{"formula": "GaAl3As2SbP", "sg": "Pm", "case": "Zn dopant on a Ga site, 1 in 4", "xc": "MACE-MPA-0 (machine-learned potential)", "substitution energy [eV]": 0.35}